r2SCAN+rVV10 run on otherwise H-saturated Ge(001)(2×1), reaction Si(SiH3)4(g) → Si(SiH3)3* + SiH3* (dissociative adsorption) at the two atoms of one dimer (bare Ge and bare Ge), in-plane supercell area 2.56 nm² (remark: this method missed its lab check on barriers; a lower path may exist) finished: activation barrier relative to the adsorbed state = 0.82 eV, ETS − E(separated reactants) = 0.21 eV, reverse barrier height Eb,rev = 2.49 eV, effective energy barrier (largest climb from any state to any later state on the path) = 0.82 eV
r2SCAN+rVV10 run on amorphous ZrF4 (a-ZrF4), reaction Zr* + 4 F* + 2 SiI4(g) → Zr vacancy + ZrF2I2(g) + 2 SiFI3(g) at a top Zr atom (originally bonded to 6 F), 1.39 nm² slab cell (remark: this method missed its lab check on which materials etch; one site of one small amorphous model) finished: overall reaction energy per removed atom = 2.43 eV
HSE06 hybrid DFT run on ZnMgSe2 in P-4m2, No. 115, I substituting for Se, ordered compound, μi set to the pure elements (remark: not checked against measurements) finished: formation energy with the Fermi level at midgap = 0.74 eV, ground-state defect charge for EF − EV = Eg/2 = 1 e, energy of formation for net charge +1 with the electron chemical potential at the VBM = -0.73 eV
r2SCAN meta-GGA run on amorphous oxide with a metal composition of In:Ga:Zn = 10:1:1, In atom (bonded to 4 O; to 5 O without the defect; 2.69 Å from the defect) at an O vacancy holding one H (charge +1; as H on metal; the missing O was bonded to 2 In and 1 Ga; nearest metals Ga at 2.0 Å, In at 2.3 Å, In at 2.7 Å, Zn at 3.7 Å and Ga at 3.8 Å) (remark: such values missed their lab check, which had only other elements; a learned potential made the glass) finished: indium-115 quadrupolar coupling C_Q = -306 MHz, asymmetry parameter of the nuclear quadrupole interaction = 0.71
optB88-vdW//rev-vdW-DF2 run on Si(CH3)3(OH) adsorbate on W(110) (remark: the same calculation in rev-vdW-DF2 missed its lab check on binding energies) finished: harmonic ΔG_ads at 200 °C, 10 Pa = 0.15 eV, harmonic ΔG_ads at 300 °C, 10 Pa = 0.40 eV, harmonic ΔG_ads at 400 °C, 10 Pa = 0.65 eV
HSE06 on r2SCAN geometries run on amorphous In-Ga-Zn oxide (In:Ga:Zn = 1:3:2), O atom (bonded to 2 Ga and 1 Zn; 3.00 Å from the defect) at an O vacancy with one H 2.6 Å away (charge -1; as H on metal; the missing O was bonded to 1 Ga and 3 Zn; the metals nearest to the vacant site are Ga at 1.5 Å, Zn at 1.7 Å, Zn at 1.8 Å, Zn at 3.0 Å and Ga at 3.3 Å) (remark: such values missed their lab check; a learned potential made the glass; metals trap two of the electrons, and in HSE06 such forms are almost never as stable as charge +1) finished: ¹⁷O quadrupolar coupling constant C_Q = 2.97 MHz
optB88-vdW//rev-vdW-DF2 run on MoO2Br2 adsorbed on Si-terminated Mo3Si(110) precovered with 7.4 CH3 per nm², 1.35 nm² cell (remark: the same calculation in rev-vdW-DF2 missed its lab check on clean surfaces; the surface itself rearranges; the layer rearranges into a higher form than its reference, and a lower one may exist; the layer has a lower arrangement that the search missed) finished: Ead (negative = bound) = -0.29 eV
r2SCAN meta-GGA run on amorphous indium-zinc oxide (1:5 In:Zn), Zn atom (bonded to 5 O; 2.77 Å from the defect) at interstitial H (charge +1; as a hydroxyl; nearest metals In at 2.5 Å, Zn at 2.5 Å, Zn at 2.6 Å, Zn at 2.8 Å and Zn at 2.8 Å) (remark: not checked against measurements; a learned potential made the glass; includes a lasting rearrangement of the glass; without the cell's charged background, about 0.2 eV higher per unit of positive charge; with the core hole its sign may differ) finished: initial-state zinc 1s core-electron binding energy minus its mean value in the film without defects = -0.40 eV, Zn 1s binding energy shift in the initial-state approximation, relative to the same atom without the defect = 0.10 eV